Calculated properties

| Compound | System | Theory | Remark | Bader charge of the reacting Hf atom at the transition state [e] | Bader charge of the reacting F atom at the transition state [e] | Bader charge of the reacting H atom at the transition state [e] | Bader charge of the reacting Br atom at the transition state [e] |
|---|---|---|---|---|---|---|---|
| fluorinated monoclinic HfO2(-111), with 18.3 F per nm² | ligand transfer F* + HBr → Br* + HF, which hands Br to a top Hf atom (originally bonded to 5 F and 3 O), 1.31 nm² cell | r2SCAN+rVV10 | the saddle covers only part of the step; the starting site has a lower form; the surface is metastable, as it has a lower form | 2.71 | -0.76 | 0.77 | -0.55 |